r²SCAN + T-matrix and Boltzmann transport gives Fe(Al) in AlN (defect conc. 1E20/cm³, zero charge, 5 unpaired e⁻, directional avg.) (remark: this method missed its lab check; leaves out scattering by the defect's spin or reorientation) a reduction of the lattice thermal conductivity at 300 K of 43 % and an added thermal resistivity at 300 K of 2.2 m K/kW.
RPBE//rev-vdW-DF2 predicts that Cl–H bond scission in adsorbed HCl on Mo(110) with a Cl precoverage of 5.3 × 10^14 cm⁻² (surface cell area 1.12 nm²) (remark: not checked against measurements; an adsorbed state may be short-lived; the layer rearranges into a higher form than its reference, and a lower one may exist) has a reaction energy (each species adsorbed separately) of -1.67 eV.
r²SCAN+rVV10//rev-vdW-DF2 predicts that SiClF2(ads) → SiF2(ads) + Cl(ads) on NiSi(010) (Ni/Si termination, b < a < c) (remark: not checked against measurements) has a reaction energy (each species adsorbed separately) of -0.53 eV.
HISS gives an interstitial N2 in amorphous InGaZnO_x (In:Ga:Zn = 1:2:1) (void-edge site that at charge 0 holds an end-on N2 molecule, distal N not bonded to a metal, proximal N 2.46 Å from Zn, Fermi energy at the conduction band bottom, N2 gas as reference) (remark: a learned potential made the glass; not checked against measurements; without dispersion; one site in one model) a formation energy (charge 0) of 0.72 eV.
HSE06 on r²SCAN geometries gives an O atom (bonded to 1 In, 1 Ga and 1 Zn; 3.11 Å from the defect) at an O vacancy holding two H (charge +2; as one H on metal and a hydroxyl; the missing O was bonded to 1 In, 1 Ga and 2 Zn; nearest metals In at 2.0 Å, Zn at 2.2 Å, Zn at 2.4 Å, Ga at 2.6 Å and Zn at 3.5 Å) in amorphous 1:1:2 indium-gallium-zinc oxide (remark: such values missed their lab check; a learned potential made the glass; includes a lasting rearrangement of the glass) a quadrupole coupling C_Q of ¹⁷O of 4.70 MHz.
rev-vdW-DF2//r²SCAN+rVV10 gives the reaction AlMe2(OiPr) → AlMe(OiPr)* + Me* (AlMe2(OiPr) = isopropoxodimethylaluminium) at a full inhibitor layer of butanethiol (bound by BuSH → C4H9S* + ½ H2; 5.7 per nm²) on bare ruthenium(0001) (1.57 nm² supercell) (remark: not checked against measurements; the inhibitors move aside, over an unknown barrier) a reaction energy (from the separated reactants to the adsorbed products) of 1.72 eV.
HSE06 gives Hf(As) in As2Se3 (C2/m, monoclinic) (4i lattice site, nearest-neighbour shell of 6 Se atoms, mean separation 2.68 Å) (remark: this method missed its lab check) a highest stable charge of 1 e and a lowest stable charge of -1 e.
detailed balance with unit sticking on rev-vdW-DF2 gives adsorbed CH2NH on the Si termination of C49-TiSi2(021) (indexed with a < c < b) (remark: this method missed its lab check on binding energies; the surface itself rearranges) a log10 of the desorption rate constant in s⁻¹ (200 °C) of -1.6, a log10 of the desorption rate constant in s⁻¹ (300 °C) of 1.8 and a log10 of the desorption rate constant in s⁻¹ (400 °C) of 4.1.
r²SCAN-D4//ωB97X-D3(BJ) predicts that the gas-phase ion-pair formation e⁻ + HfH(NMe2) → HfH⁺ + NMe2⁻ + e⁻ (remark: not checked against measurements; the spin-orbit correction may lower a closed shell slightly too much) has a thermochemical threshold energy at 0 K of 10.38 eV.
LAK + Boltzmann transport with a constant mean free path gives Ni2Ga (P63/mmc) (r2SCAN structure) (remark: the same calculation in r2SCAN missed its lab check; the lattice has imaginary phonons at 295 K in one or more functionals; so anisotropic that a polycrystal's value can lie far from the mean) an apparent carrier density from the size of the mean Hall coefficient at 295 K of 18.9 ×10²² cm⁻³ and a Hall mobility at 295 K per nm of mean free path of 0.282 cm²/(V s).
LAK on r²SCAN geometries gives an O atom (neighbours Ga at 1.84 Å (which has 4 O), Ga at 1.88 Å (3 O), In at 2.16 Å (5 O); 2.53 Å from the defect) at an O vacancy holding one H (charge 0; as H on metal; the missing O was bonded to 2 In and 1 Ga; nearest metals Ga at 1.8 Å, In at 2.2 Å, In at 2.4 Å, Ga at 3.3 Å and Zn at 3.3 Å) in low-density amorphous InGaZnO4 (4.75 g/cm³) (remark: not checked against measurements; a learned potential made the glass; it may ionize in a larger cell; this form is never the stable one in HSE06) an isotropic ¹⁷O hyperfine coupling of -176 MHz, a principal ¹⁷O hyperfine value (smallest in size) of -167 MHz, a principal ¹⁷O hyperfine value (middle in size) of -168 MHz and a principal ¹⁷O hyperfine value (largest in size) of -195 MHz.
r²SCAN with HSE06 band edges gives Pd(Zr) in t-O2Zr a zero phonon line (electron capture at charge 0) of 2.95 eV, a relaxation energy (electron capture at charge 0) of 1.32 eV, a mean phonon energy (electron capture at charge 0) of 61 meV, a lower bound on the Huang Rhys factor (electron capture at charge 0) of 21.6, a classical barrier to nonradiative capture (electron capture at charge 0) of 0.50 eV and an emission width at 300 K (electron capture at charge 0) of 0.73 eV.
r²SCAN+rVV10 predicts that the etch step H2O2(g) → H2O (near the surface, with no covalent bond to it) + O (on the site's own Si and its neighbour Si), with the surface's Si-Si (the named bond) parted (the first reaction of H2O2 near the Si-Si dimer bond of (*Ge)(*Si)(*SiH)SiH; Ge in place of one of the site's Si neighbours) on mono-H-terminated Si(100)-(2×1) (one H bonded to each dimer atom) (1.18 nm² surface cell) (remark: not checked against measurements) has an adsorption energy before reaction (negative if bound) of -0.24 eV and a reaction energy (from the separated reactants to the product) of -5.42 eV.
r²SCAN+rVV10//rev-vdW-DF2 gives the reaction chain-C6* → 2 CCC* on Al/Ir-terminated IrAl(110) (chain-C6: a chain of bare carbon atoms) (remark: not checked against measurements) a reaction energy (each species adsorbed separately) of 0.67 eV.
ωB97M-V//ωB97X-D3(BJ) gives the dissociation of SnHCl into SnH and Cl in the gas phase (remark: not checked against measurements) a bond dissociation energy at 0 K of 3.84 eV.
PBE0-D3(BJ)//ωB97X-D3(BJ) predicts that the gas-phase dissociation SnH(NH2)3 → SnH(NH2)2 + NH2 (remark: not checked against measurements) has a bond dissociation energy at 0 K of 3.00 eV.
PBEsol gives perovskite SrTiO3 with 2 Na for Sr and 1 O vacancy in 4 formula units (lowest arrangement found, stress-free, space group Cm, pseudocubic axes a ≤ b ≤ c) (remark: the same calculation in r2SCAN+rVV10 missed its lab check; omits the quantum motion that keeps real SrTiO3 non-polar) a soft-mode frequency along a of 117 cm-1, a soft-mode frequency along b of 185 cm-1, a soft-mode frequency along c of 112 cm-1, a soft-mode share of the ionic permittivity along a of 0.18, a soft-mode share of the ionic permittivity along b of 0.17 and a soft-mode share of the ionic permittivity along c of 0.13.
r²SCAN+rVV10 gives a single C adatom on bare GaN(10-10) (remark: this method missed its lab check on barriers; the adatom is metastable, as it's lower once it enters or rearranges the surface) a hopping diffusion barrier in the easiest direction of 2.778 eV and a hopping diffusion barrier in the second easiest direction of 2.939 eV.
transition-state theory on HSE06-D3(BJ)//r²SCAN+rVV10 predicts that trimethylaluminium adsorbed on a full inhibitor layer of acetic acid (bound by AcOH + OH* → C2H3O2* + H2O; 3.4 per nm²) on a-SiO2 (4.1 OH/nm²) (1.45 nm² supercell) (remark: not checked against measurements; one patch of a glass that a learned potential made; the slab has a lower form; with estimated vibrations) has a Arrhenius activation energy of molecular desorption (250 °C) of 1.15 eV, a log10 of the rate constant of molecular desorption in s⁻¹ (150 °C) of 5.1, a log10 of the rate constant of molecular desorption in s⁻¹ (250 °C) of 7.8 and a log10 of the rate constant of molecular desorption in s⁻¹ (350 °C) of 9.5.
LAK on r²SCAN geometries predicts that a Ga atom (bonded to 4 O; 3.98 Å from the defect) at an O vacancy holding one H (charge +1; as H on metal; the missing O was bonded to 1 In and 2 Ga; nearest metals Ga at 1.7 Å, In at 2.2 Å, Ga at 2.8 Å, In at 3.4 Å and Ga at 3.6 Å) in a-In-Ga-O (cation ratio In:Ga = 1:1) (remark: such values missed their lab check; a learned potential made the glass; includes a lasting rearrangement of the glass; the sign means little, as η is near 1) has a quadrupole coupling C_Q of ⁷¹Ga of 10.3 MHz.
B2GP-PLYP-D3(BJ)//ωB97X-D3(BJ) gives the gas-phase dissociative electron attachment e⁻ + FeCpH(CO) → FeCp(CO)⁻ + H (remark: not checked against measurements) a thermochemical threshold energy at 0 K of 1.71 eV.
transition-state theory on optB88-vdW//r²SCAN+rVV10 (no better than guessing on published processes) predicts that the initial uptake of MoCl5 after the inhibitor aniline (100 Pa; a layer with a one-molecule gap in each cell wherever it stays) on pristine Ru(0001) compared to a-SiO2 with a surface OH density of 4.1 per nm² (partial pressure of the precursor: 10 Pa) (remark: r2SCAN+rVV10 missed its lab check on sticking probabilities; first steps on ideal surfaces, not a film's selectivity; one patch of a glass that a learned potential made; the slab has a lower form; this approach missed its lab check on selectivity; uptake on Ru(0001) may be too high; uptake on SiO2 may be too low) has a log10 of the uptake rate on Ru(0001) over that on SiO2 (250 °C) of 0.0, a log10 of the uptake rate on Ru(0001) over that on SiO2 (400 °C) of 0.4 and a log10 of the uptake rate on Ru(0001) over that on SiO2 (550 °C) of 1.0.
DD-PBE0 gives molecular N2 at an interstitial site in a-In-Zn-O (In:Zn atomic ratio 1:3) (at a site beside a void where it rests at charge 0 as an N2 molecule, with N bonded to Zn at 2.23 Å, and N bonded to Zn at 2.38 Å, Fermi level at the conduction band minimum, against N2 gas) (remark: a learned potential made the glass; not checked against measurements; without dispersion; one site in one model) a formation energy (charge 0) of 2.84 eV.
HSE06 gives Cd2PdSr (Cmcm, orthorhombic) (after r2SCAN structural relaxation, unit cell with a < c < b) a product ρλ of resistivity and mean free path (constant mean free path, along a) of 14.3 ×10⁻¹⁶ Ω m², a product ρλ of resistivity and mean free path (constant mean free path, along b) of 24.7 ×10⁻¹⁶ Ω m², a product ρλ of resistivity and mean free path (constant mean free path, along c) of 11.1 ×10⁻¹⁶ Ω m² and a product ρλ of resistivity and mean free path (constant mean free path, from the conductivity's mean over directions) of 15.0 ×10⁻¹⁶ Ω m².
HSE06 + Boltzmann transport with a constant mean free path predicts that Au2Ca (Imma, orthorhombic) (r²SCAN geometry, a < b < c setting) (remark: not checked against measurements) has a transverse orbital magnetoresistance Δρ/ρ (averaged over three axes, with field times mean free path at 100 T nm) of 2.6 %, a transverse orbital magnetoresistance Δρ/ρ (averaged over three axes, with field times mean free path at 1000 T nm) of 49 %, a longitudinal orbital magnetoresistance Δρ/ρ (averaged over three axes, with field times mean free path at 100 T nm) of 1.5 % and a longitudinal orbital magnetoresistance Δρ/ρ (averaged over three axes, with field times mean free path at 1000 T nm) of 24 %.
r²SCAN+rVV10 predicts that a shorted metal-ferroelectric-metal structure of Pca2_1 Hf0.5Zr0.5O2(001) with Ta-terminated TaN(111) as top and bottom electrodes (8 cation planes thick, ordered alloy, rock-salt TaN strained to fit the film, abrupt single-domain model, polarization counted from cubic fluorite, polarized from bottom to top, with one O vacancy in the outermost layer at the bottom interface, one per 79 Å², neutral cell, planes counted from the interface that the polarization points away from) (remark: not checked against measurements; an electrode reconstructed) has a density of states at the Fermi level in cation plane 1 of 0.18 per eV per cation, a density of states at the Fermi level in cation plane 2 of 0.0063 per eV per cation, a density of states at the Fermi level in cation plane 3 of 0.00073 per eV per cation, a density of states at the Fermi level in cation plane 4 of 8.1e-05 per eV per cation, a density of states at the Fermi level in cation plane 5 of 6.2e-05 per eV per cation and a density of states at the Fermi level in cation plane 6 of 0.00078 per eV per cation.
BEEF-vdW on rescaled rev-vdW-DF2 geometries predicts that Mo substituting for one Si atom in the outermost atomic layer of Si-terminated IrSi(011) (axis convention b < a < c) (remark: the same calculation in rev-vdW-DF2 missed its lab check on pure metals) has a substitution energy (Mo taken from solid Mo, Si returned to solid Si) of 2.60 eV.
ωB97M-V//ωB97X-D3(BJ) predicts that the gas-phase dissociation VCl3(SMe) → VCl2(SMe) + Cl (remark: not checked against measurements) has a bond dissociation energy at 0 K of 3.13 eV.
PBE0-D3(BJ)//ωB97X-D3(BJ) predicts that the gas-phase dissociative electron attachment e⁻ + RhCp(CO)(N2) → Rh(CO)(N2) + Cp⁻ (remark: not checked against measurements) has a thermochemical threshold energy at 0 K of 1.46 eV.
harmonic transition-state theory on rev-vdW-DF2 predicts that the elementary step SiH3I* → SiH2I* + H* on the Si-terminated (011) surface of PtSi (axes b < a < c) (remark: this method missed its lab check on barriers) has a log10 of the forward rate constant in s⁻¹ (200 °C) of 8.4, a log10 of the forward rate constant in s⁻¹ (300 °C) of 9.0, a log10 of the forward rate constant in s⁻¹ (400 °C) of 9.5, a log10 of the backward rate constant in s⁻¹ (300 °C, per site at unit coverages) of -1.5 and a log10 of the reaction probability per collision from the gas (300 °C) of -2.7.
optB86b-vdW on r²SCAN geometries predicts that Al(W) in W (Im-3m, cubic) (remark: not checked against measurements) has a solution energy (against bulk Al) of 0.02 eV.
B2GP-PLYP-D3(BJ)//ωB97X-D3(BJ) gives gaseous Mo(PF3)2 (name: bis(trifluorophosphine)molybdenum) (remark: not checked against measurements; a ground state's spin is unsure) a vertical ionization energy of 7.84 eV, an adiabatic ionization energy of 6.94 eV, a vertical electron affinity of 1.43 eV and an adiabatic electron affinity of 1.89 eV.